First-principles data

| crystal | space group | case | functional | remark | result |
|---|---|---|---|---|---|
| rhombohedral LaAlO3 | - | Ag(i) | DFT-r2SCAN | - | Bader charge on Ag for defect charge state q = +3 1.04 e; Bader charge on Ag for defect charge state q = +2 0.82 e; Bader charge on Ag for defect charge state q = +1 0.56 e |
| Al2SbAs | No. 115 | Cl(i), ordered phase of the alloy | DFT-HSE06 | a lower state may be missing; spin-orbit coupling matters here, and is left out; this method missed its lab check | trap level E_t − E_v (+/−) 0.54 eV; trap depth E_c − E_t (+/−) 0.80 eV |
| bare TiN(100) | - | band of the Ti-N stretch of N bonded to Mo and five Ti (one mode per cell) at the reacting site after the step MoO2Cl2 → MoO2Cl* + Cl*, 1.2 nm² cell | DFT-PBEsol | the product may have lower forms | avg. bond length (stretching bonds) 2.183 Å |
| NbC | No. 225 | vacancy-mediated migration of silicon, replacing carbon, with a carbon-site vacancy as its partner | PBEsol on r²SCAN geometries | the same calculation in r2SCAN missed its lab check; the ideal crystal is unstable in this method | activation energy of diffusion at a fixed vacancy concentration 2.45 eV |
| Al3Zr | No. 139 | nearest-neighbor C(i)–v(Al) pair, vacancy on the 4d Al site, in a hole beside the vacant site, D023 structure | DFT-PBEsol | not checked against measurements | formation energy above that of the most favorable C site, at the Al-rich extreme where the formation energy of a native defect falls to zero 2.11 eV; formation energy above that of the most favorable C site, at the Zr-rich extreme where the formation energy of a native defect falls to zero 1.24 eV; ΔE_f relative to the most stable C site (midpoint chemical potentials) 1.68 eV |
| In-Ga-Zn oxide (amorphous, 2:1:3 metal atomic ratio) | - | Zn atom (bonded to 5 O; 3.31 Å from the defect) at an O vacancy holding one H (charge -1; as H on metal; the missing O was bonded to 2 In and 1 Ga; nearest metals In at 1.9 Å, Ga at 1.9 Å, In at 2.4 Å, Zn at 2.6 Å and Zn at 3.3 Å) | DFT-r2SCAN | not checked against measurements; a learned potential made the glass; it may ionize in a larger cell; metals trap two of the electrons, and in HSE06 such forms are almost never as stable as charge +1; without the cell's charged background, about 0.2 eV higher per unit of positive charge; with the core hole its sign may differ | initial-state zinc 1s core-electron binding energy minus its mean value in the film without defects -0.24 eV; Zn 1s binding energy shift without final-state effects, relative to the same atom in the absence of the defect -0.05 eV |
| elementary step MoI* + H* → Mo* + HI* on Mo5Si3(110) with Si termination | - | - | harmonic transition-state theory on r²SCAN+rVV10//rev-vdW-DF2 | the same calculation in rev-vdW-DF2 missed its lab check on barriers; the path's real top is probably higher; only an estimate, as no saddle converged | log10 of the forward rate constant in site⁻¹ s⁻¹ at 200 °C and unit coverages -18.1; log10 of the forward rate constant in site⁻¹ s⁻¹ at 300 °C and unit coverages -12.6; log10 of the forward rate constant in site⁻¹ s⁻¹ at 400 °C and unit coverages -8.7; 300 °C reverse rate constant per site at unit coverages, log10(k/s⁻¹) 11.0 |
| In-Ga-Zn oxide (amorphous, 10:1:1 metal atomic ratio) | - | O atom (neighbours Ga at 1.84 Å (which has 4 O), In at 2.02 Å (6 O), In at 2.10 Å (6 O); 2.98 Å from the defect) at an O vacancy (charge 0; the missing O was bonded to 2 Ga and 1 Zn; nearest metals Ga at 1.5 Å, Ga at 1.7 Å, Zn at 2.1 Å, Ga at 3.2 Å and In at 3.5 Å) | LAK on r²SCAN geometries | such values missed their lab check; a learned potential made the glass; it may ionize in a larger cell | NQCC C_Q for ¹⁷O 4.69 MHz; quadrupole asymmetry parameter η 0.69 |
| bromine-assisted abstraction H2O* + Br* → HBr* + OH* on Mo(321) precovered with 6.3 Br per nm² | - | in-plane cell area 1.11 nm² | optB88-vdW//rev-vdW-DF2 | the same calculation in rev-vdW-DF2 missed its lab check on clean surfaces' barriers; the saddle has no imaginary mode on a rigid slab; the saddle is mainly another motion than the bond's breaking | E_a relative to separately adsorbed reactants 0.81 eV; activation energy of the reverse reaction from the separately adsorbed products 0.20 eV |
| GaSb-I | - | Ta(Ga), 1×10^20 uncharged defects per cm³, each with 2 unpaired electrons | PBEsol (partly with r²SCAN force constants) + T-matrix and Boltzmann transport | the same calculation in r2SCAN missed its lab check; leaves out scattering by the defect's spin or reorientation; the host's gap nearly or wholly closes in this functional; sensitive to a small gap between the defect's levels | mean phonon-defect scattering rate at 0.5 THz (force-constant perturbation only) 0.18 ns⁻¹; mean phonon-defect scattering rate at 1 THz (force-constant perturbation only) 6.8 ns⁻¹; mean phonon-defect scattering rate at 1.5 THz (force-constant perturbation only) 61 ns⁻¹; mean phonon-defect scattering rate at 2 THz (force-constant perturbation only) 41 ns⁻¹; mean phonon-defect scattering rate at 3 THz (force-constant perturbation only) 4.7 ns⁻¹ |
| wurtzite AlN | - | Al(i), total magnetic moment 0 μB for q = +1 and 1 μB for q = 0 | r²SCAN + one-dimensional multiphonon theory with HSE06 coupling | other routes probably dominate; such values missed their lab check badly, and real capture can be far faster | electron capture cross-section σ_n at 300 K via direct multiphonon emission, defect charge q = +1 before capture 2.2e-16 cm² |
| cubic Y2O3 | - | nearest-neighbor N(O)–v(O) pair, charge +1, C1 symmetry, atom: the defect's N, with 4 Y as neighbours | DFT-r2SCAN | - | Einstein frequency along the stiffest axis (all other atoms fixed) 619 cm-1; ν̃_E (intermediate-stiffness axis, all other atoms fixed) 452 cm-1; single-atom vibrational frequency in the softest direction with all other atoms frozen 314 cm-1 |
| MeOH adsorbed on bare tetragonal SrTiO3(001), TiO2-ended | - | undissociated, 0.83 molecules/nm² | RPBE-D3//r²SCAN+rVV10 | the real surface's reconstruction is left out | adsorption energy E_ads (negative = exothermic) -0.90 eV |
| gas-phase addition Ir(Me-amd)(CO) + CH3CH2I = Ir(Me-amd)(C2H5)I(CO) | - | Me-amd: N,N'-dimethylacetamidinate | ωB97X-D3(BJ) | - | Hirshfeld charge of the iridium atom in the product 0.24 e |
| reaction C2H4* → 2 CH2* on Al/Cu-terminated θ-CuAl2(101) | - | - | RPBE//rev-vdW-DF2 | not checked against measurements | reaction energy with each species adsorbed separately 0.41 eV |
| amorphous Ga-Zn oxide (Ga:Zn = 2:1) | - | Ga atom (with a share of the trapped electrons; neighbours O at 1.91, 1.93 and 1.94 Å; nearest metal Zn at 2.37 Å; 4.08 Å from the defect) at an O vacancy holding one H (charge -1; as H on metal; the missing O was bonded to 2 Ga and 2 Zn; nearest metals Ga at 1.6 Å, Ga at 2.1 Å, Zn at 2.4 Å, Zn at 3.3 Å and Zn at 3.4 Å) | DFT-r2SCAN | such values missed their lab check; a learned potential made the glass; metals trap two of the electrons; includes a lasting rearrangement of the glass | nuclear quadrupole coupling constant C_Q of ⁷¹Ga -30.8 MHz; quadrupole asymmetry parameter η 0.50 |
| conversion of [Sb(OH)6]⁻ by C2H2O4 into [Sb(C2O4)(OH)4]⁻ plus 2 H2O in aqueous solution | - | ligand, in any protonation state: oxalate | ωB97M-V/SMD//B3LYP-D4 with no outer waters | not checked against measurements, and ωB97M-V/SMD's mean absolute error on binding constants is 9.3 log units | decadic logarithm of K_eq at 25 °C 11.6; standard Gibbs free energy of reaction at 25 °C -65.9 kJ mol⁻¹ |
| the gas-phase ligand exchange HfH2(CH3O)2 + SiH4 → HfH3(CH3O) + SiH3OCH3 | - | - | ωB97X-D3(BJ) | - | newly formed Hf–H bond distance in product 1 1.87 Å; Mayer bond order between the newly bonded Hf and H atoms in the first product 0.96; first product's Hirshfeld charge on hafnium 0.73 e; interatomic distance R(Si-O) of the newly created bond in the second product 1.65 Å; Mayer bond order of the second product's new silicon–oxygen bond 1.13; q(Si) (Hirshfeld, second product) 0.38 e |
| gas-phase dissociative ionization e⁻ + NbHEt4 → NbEt4 + H⁺ + 2 e⁻ | - | - | ωB97M-V//ωB97X-D3(BJ) | not checked against measurements | 0 K thermochemical threshold energy 15.72 eV |
| fluorinated monoclinic HfO2(-111), with 18.3 F per nm² | - | N atom (bonded to 2 C and Hf, and to Hf of the surface) of intact adsorbed Hf(NEtMe)4, coverage 0.76 per nm² | r²SCAN ΔSCF on r²SCAN+rVV10 geometries | not checked against measurements; the surface is metastable, as it has a lower form; a bond of the surface opens | XPS chemical shift of N 1s referenced to N bonded to 2 C and one Hf in TEMAHf vapor 2.31 eV; N 1s core-level shift in the initial-state approximation, referenced to N bonded to 2 C and one Hf in the free Hf(NEtMe)4 molecule 3.11 eV; N 1s BE shift due to core-hole screening, relative to N coordinated by 2 C and Hf in gas-phase TEMAH -0.80 eV |
| solid Pb(C9H10NS2)2 (C9H10NS2 has SMILES CN(Cc1ccccc1)C(=S)[S-]) | - | molecular crystal in the P2/c structure, primitive cell of 2 formula units | rev-vdW-DF2 | this method missed its lab check on differences between like compounds | vibrational zero-point energy of the vapour relative to the solid -4.9 kJ mol⁻¹ |
| sublimation 1/2 Ga2(C6H15OSi)4H2(s) → GaC12H31O2Si2(g) (C6H15OSi has SMILES CC(C)(C)[Si](C)(C)[O-]) | - | molecular crystal, space group Pbcn, 4 formula units per primitive cell, hypothetical packing copied from the Al analogue | PBE0-D4//rev-vdW-DF2 | the same calculation in rev-vdW-DF2 missed its lab check on differences between like compounds | static energy of sublimation ΔE_sub, phonons and molecular vibrations excluded 179.8 kJ mol⁻¹; sublimation enthalpy at 298 K, estimated as the static lattice energy magnitude minus 2RT 174.8 kJ mol⁻¹ |
| one H sitting in an O vacancy of amorphous In-Hf oxide having In:Hf = 5:1 | - | n = 10 electron-trap sites, E_F = E_CBM | HISS | a learned potential made the glass; not checked against measurements | proportion of sites with equilibrium charge state +1 90 %; proportion of sites with equilibrium charge state -1 10 % |
| an extra Rh atom in amorphous CaMgSi2O6 | - | charge -1, mean over cells' lowest sites | DFT-r2SCAN | this method missed its lab check; a learned potential made the glass | shortest interatomic distance from Rh 2.02 Å |